Calculated properties

Ga/Nb co-doped tetragonal HfO₂ (P42/nmc) with 12.5% Ga and 12.5% Nb on the cation sites (stress-free, one quasi-random Hf24Ga4Nb4O64 cell) was studied in r2SCAN+rVV10 (remark: the tetragonal cell is distorted, and is tetragonal only on average), where its effective coordination number of O equals 2.9 and its mean bond length of O equals 2.067 Å. Within r2SCAN+rVV10, Ge-doped polar orthorhombic Hf₀.₅Zr₀.₅O₂ (Pca2₁) with Ge on 6.25% of cation sites ((111) film at 0% biaxial strain, one quasi-random Hf15Zr15Ge2O64 cell) is found to have an effective coordination number of O of 3.2 and a mean bond length of O of 2.109 Å. Within r2SCAN+rVV10, Pca2₁ Hf₀.₅Zr₀.₅O₂ with 6.25% Sr on cation sites, compensated by vacancies on 3.12% of O sites ((111) film at -2% biaxial strain, one quasi-random Hf15Zr15Sr2O62 cell) is found to have an effective coordination number of O of 3.3 and a mean bond length of O of 2.121 Å. Pca2₁ Hf₀.₅Zr₀.₅O₂ with 12.5% La on cation sites, compensated by vacancies on 3.12% of O sites ((001) film at 0% biaxial strain, one quasi-random Hf14Zr14La4O62 cell) was studied in r2SCAN+rVV10, where its effective coordination number of O equals 3.2 and its mean bond length of O equals 2.145 Å.